Simulation summary

Calculations on h-TiAl<sub>2</sub> (under +6.75% shear between [001] and [010]) with r2SCAN meta-GGA yield an average nearest-neighbor distance ⟨d<sub>NN</sub>⟩ of 2.685 Å, a d<sub>min</sub>(Ti–first shell) of 2.654 Å and a longest Ti bond length in the first coordination shell of 2.988 Å.
Calculations on Lu<sub>2</sub>CuN<sub>3</sub> (lutetium copper nitride) (Immm) (constrained to the La<sub>2</sub>CuN<sub>3</sub> lattice) with DFT (PBEsol) yield an average nearest-neighbor distance ⟨d<sub>NN</sub>⟩ of 2.102 Å and a mean distance d<sub>avg</sub> of the 7 nearest atoms from the Lu site of 2.595 Å.
Calculations on intermetallic CoIn<sub>3</sub> (P4<sub>2</sub>/mnm) ((100)-plane biaxial strain: +1.6%, cell clamped out of plane) with r2SCAN meta-GGA yield an average nearest-neighbor distance ⟨d<sub>NN</sub>⟩ of 2.615 Å, a d<sub>min</sub>(In–first shell) of 2.592 Å and a longest In bond length in the first coordination shell of 2.755 Å.
With r2SCAN meta-GGA, we obtain for ordered Ta<sub>0.8</sub>Nb<sub>0.2</sub>Mo (P4/mmm) (under +1.5% shear between [100] and [001]) an average nearest-neighbor distance ⟨d<sub>NN</sub>⟩ of 2.773 Å, a d<sub>min</sub>(Nb–first shell) of 2.771 Å and a longest Nb bond length in the first coordination shell of 2.801 Å.
Calculations on ZrAl3-type Pd<sub>3</sub>In (I4/mmm) ((110)-plane biaxial strain: -1.5%, cell clamped out of plane) with r2SCAN meta-GGA yield an average nearest-neighbor distance ⟨d<sub>NN</sub>⟩ of 2.769 Å, a d<sub>min</sub>(In–first shell) of 2.773 Å and a longest In bond length in the first coordination shell of 2.891 Å.
With HSE06 hybrid DFT, we obtain for Cd<sub>3</sub>ZnS<sub>2</sub>Te<sub>2</sub> (R3m) ((0001)-plane biaxial strain: +1%, cell clamped out of plane) an average nearest-neighbor distance ⟨d<sub>NN</sub>⟩ of 2.563 Å, a d<sub>min</sub>(Cd–first shell) of 2.544 Å and a longest Cd bond length in the first coordination shell of 2.847 Å.
With r2SCAN meta-GGA, we obtain for Cd<sub>3</sub>MgS<sub>2</sub>Se<sub>2</sub> (Cmmm) (+1% [010] uniaxial strain, lateral dimensions fixed) an average nearest-neighbor distance ⟨d<sub>NN</sub>⟩ of 2.745 Å, a d<sub>min</sub>(Mg–first shell) of 2.700 Å and a longest Mg bond length in the first coordination shell of 2.790 Å.
Calculations on γ-SeO2 (Pmc21) (+5.4% shear strain between [001] and [100]) with r2SCAN+D3(BJ) yield an average nearest-neighbor distance ⟨d<sub>NN</sub>⟩ of 1.691 Å, a d<sub>min</sub>(O–first shell) of 1.632 Å and a longest O bond length in the first coordination shell of 1.818 Å.
Calculations on YScOS<sub>2</sub> (P4/nmm) (constrained to the LaScOS<sub>2</sub> lattice) with DFT (PBEsol) yield an average nearest-neighbor distance ⟨d<sub>NN</sub>⟩ of 2.379 Å and a mean distance d<sub>avg</sub> of the 4 nearest atoms from the Y site of 2.229 Å.
Calculations on Ag<sub>7</sub>AuCd<sub>2</sub>Sb (silver gold cadmium antimonide) (Cm) (constrained to the Ag<sub>7</sub>AuGa<sub>2</sub>Sb lattice) with r2SCAN meta-GGA yield an average nearest-neighbor distance ⟨d<sub>NN</sub>⟩ of 2.846 Å and a mean distance d<sub>avg</sub> of the 12 nearest atoms from the Cd site of 2.931 Å.
Calculations on intermetallic Zr<sub>3</sub>Sn (Cmcm) (constrained to the Ti<sub>3</sub>Sn lattice) with r2SCAN meta-GGA yield an average nearest-neighbor distance ⟨d<sub>NN</sub>⟩ of 2.811 Å and a mean distance d<sub>avg</sub> of the 12 nearest atoms from the Zr site of 2.940 Å.
With r2SCAN+D3(BJ), we obtain for ZrAs2O6F2 (P-3m1) (on the lattice of ZrP2O6F2) an average nearest-neighbor distance ⟨d<sub>NN</sub>⟩ of 1.688 Å and a mean distance d<sub>avg</sub> of the 4 nearest atoms from the As site of 1.657 Å.
Calculations on indium antimonide (InSb) (Cmcm) (under +4.5% shear between [010] and [100]) with r2SCAN meta-GGA yield an average nearest-neighbor distance ⟨d<sub>NN</sub>⟩ of 2.963 Å, a d<sub>min</sub>(Sb–first shell) of 2.855 Å and a longest Sb bond length in the first coordination shell of 4.080 Å.
With r2SCAN meta-GGA, we obtain for Cr<sub>4</sub>BC (I422) ((001)-plane biaxial strain: +1.6%, cell clamped out of plane) an average nearest-neighbor distance ⟨d<sub>NN</sub>⟩ of 2.163 Å, a d<sub>min</sub>(Cr–first shell) of 2.179 Å and a longest Cr bond length in the first coordination shell of 2.740 Å.
With r2SCAN meta-GGA, we obtain for FeCo4Pt (P6/mmm) (+4.5% shear strain between [0001] and [11-20]) an average nearest-neighbor distance ⟨d<sub>NN</sub>⟩ of 2.398 Å, a d<sub>min</sub>(Fe–first shell) of 2.523 Å and a longest Fe bond length in the first coordination shell of 2.708 Å.
With r2SCAN meta-GGA, we obtain for intermetallic Ag<sub>5</sub>Au<sub>2</sub> (C2/m) ((100)-plane biaxial strain: +2%, cell clamped out of plane) an average nearest-neighbor distance ⟨d<sub>NN</sub>⟩ of 2.927 Å, a d<sub>min</sub>(Au–first shell) of 2.927 Å and a longest Au bond length in the first coordination shell of 3.005 Å.
Calculations on La<sub>3</sub>YLu<sub>2</sub>O<sub>9</sub> (lanthanum yttrium lutetium oxide) (P3m1) (+1.5% [0001] uniaxial strain, lateral dimensions fixed) with HSE06 hybrid DFT yield an average nearest-neighbor distance ⟨d<sub>NN</sub>⟩ of 2.329 Å, a d<sub>min</sub>(Lu–first shell) of 2.191 Å and a longest Lu bond length in the first coordination shell of 2.232 Å.
Calculations on ordered Sn<sub>0.1</sub>Si<sub>0.4</sub>Ge<sub>0.5</sub> (Imm2) (under +6.75% shear between [100] and [001]) with r2SCAN meta-GGA yield an average nearest-neighbor distance ⟨d<sub>NN</sub>⟩ of 2.407 Å, a d<sub>min</sub>(Sn–first shell) of 2.518 Å and a longest Sn bond length in the first coordination shell of 2.592 Å.
Calculations on Pb2BiScBa2O9 (Cmmm, #65) (lattice parameters set to Ba2ScBiTi2O9 values) with HSE06 hybrid DFT yield an average nearest-neighbor distance ⟨d<sub>NN</sub>⟩ of 2.113 Å and a mean distance d<sub>avg</sub> of the 6 nearest atoms from the Pb site of 2.019 Å.
Calculations on AgNiF<sub>4</sub> (silver nickel fluoride) (P2<sub>1</sub>/c) (udud magnetic order) with DFT (PBEsol) yield an average nearest-neighbor distance ⟨d<sub>NN</sub>⟩ of 1.953 Å.
With DFT (PBEsol), we obtain for Co5CuTi6 (Cmmm) (+2% biaxial strain in the (100) plane, other dimensions held) an average nearest-neighbor distance ⟨d<sub>NN</sub>⟩ of 2.572 Å, a d<sub>min</sub>(Ti–first shell) of 2.560 Å and a longest Ti bond length in the first coordination shell of 2.631 Å.
Calculations on intermetallic FeNi<sub>5</sub> (P4/mmm) ((001)-plane biaxial strain: +3%, cell clamped out of plane) with DFT (PBEsol) yield an average nearest-neighbor distance ⟨d<sub>NN</sub>⟩ of 2.491 Å, a d<sub>min</sub>(Ni–first shell) of 2.475 Å and a longest Ni bond length in the first coordination shell of 2.531 Å.
With r2SCAN meta-GGA, we obtain for intermetallic Pt<sub>5</sub>Cu<sub>7</sub> (Cm) ((001)-plane biaxial strain: +3%, cell clamped out of plane) an average nearest-neighbor distance ⟨d<sub>NN</sub>⟩ of 2.625 Å, a d<sub>min</sub>(Pt–first shell) of 2.601 Å and a longest Pt bond length in the first coordination shell of 2.836 Å.
With r2SCAN+rVV10, we obtain for Ge6SnSe8 (R-3) (+2.4% shear strain between [1-100] and [0001]) an average nearest-neighbor distance ⟨d<sub>NN</sub>⟩ of 2.538 Å, a d<sub>min</sub>(Sn–first shell) of 2.722 Å and a longest Sn bond length in the first coordination shell of 2.726 Å.
With r2SCAN meta-GGA, we obtain for CsPH (C2/m) (constrained to the CsAsH lattice) an average nearest-neighbor distance ⟨d<sub>NN</sub>⟩ of 1.987 Å and a mean first-shell distance at the P site of 1.434 Å.
With DFT (PBEsol), we obtain for iron diboride (FeB<sub>2</sub>) (P6/mmm) (constrained to the AlB<sub>2</sub> lattice) an average nearest-neighbor distance ⟨d<sub>NN</sub>⟩ of 1.948 Å and a mean distance d<sub>avg</sub> of the 12 nearest atoms from the Fe site of 2.378 Å.
Calculations on In2Al2PAs3 (Cmm2) (+3% biaxial strain in the (001) plane, other dimensions held) with HSE06 hybrid DFT yield an average nearest-neighbor distance ⟨d<sub>NN</sub>⟩ of 2.521 Å, a d<sub>min</sub>(In–first shell) of 2.611 Å and a longest In bond length in the first coordination shell of 2.660 Å.
Calculations on MgHg<sub>2</sub>ZnTe<sub>4</sub> (magnesium mercury zinc telluride) (P-4m2) (constrained to the CdHg<sub>2</sub>ZnTe<sub>4</sub> lattice) with HSE06 hybrid DFT yield an average nearest-neighbor distance ⟨d<sub>NN</sub>⟩ of 2.775 Å and a mean distance d<sub>avg</sub> of the 4 nearest atoms from the Mg site of 2.800 Å.
Calculations on ZrPt<sub>2</sub>S<sub>6</sub> (zirconium platinum sulfide) (C2/m) (-1.5% [010] uniaxial strain, lateral dimensions fixed) with HSE06+D3 yield an average nearest-neighbor distance ⟨d<sub>NN</sub>⟩ of 2.395 Å, a d<sub>min</sub>(S–first shell) of 2.345 Å and a longest S bond length in the first coordination shell of 2.563 Å.
Calculations on C<sub>7</sub>H<sub>5</sub>Br<sub>2</sub>NO<sub>2</sub> (P-1) (+3% [001] uniaxial strain, lateral dimensions fixed) with r2SCAN+D3(BJ) yield an average nearest-neighbor distance ⟨d<sub>NN</sub>⟩ of 1.238 Å, a d<sub>min</sub>(Br–first shell) of 1.892 Å and a longest Br bond length in the first coordination shell of 1.898 Å.
Calculations on Sc2Ti3N4 (P-3m1) (+2% biaxial strain in the (0001) plane, other dimensions held) with r2SCAN meta-GGA yield an average nearest-neighbor distance ⟨d<sub>NN</sub>⟩ of 2.164 Å, a d<sub>min</sub>(Ti–first shell) of 2.123 Å and a longest Ti bond length in the first coordination shell of 2.160 Å.
Calculations on Zr<sub>3</sub>Ni<sub>4</sub>Ge<sub>4</sub> (zirconium nickel germanide) (Immm) (under +3% shear between [100] and [010]) with r2SCAN meta-GGA yield an average nearest-neighbor distance ⟨d<sub>NN</sub>⟩ of 2.483 Å, a d<sub>min</sub>(Ni–first shell) of 2.373 Å and a longest Ni bond length in the first coordination shell of 2.889 Å.